## Pt2Co5Cu in Cmmm
DFT (PBEsol) results
mixing enthalpy with respect to I4/mmm PtCu3 and I4/mmm PtCo3: 53.26 meV atom⁻¹
Voigt-Reuss-Hill Poisson ratio ν_VRH: 0.308
vL (polycrystal): 5.322 km s⁻¹
polycrystalline transverse sound velocity: 2.805 km s⁻¹
θD from elastic constants: 409.7 K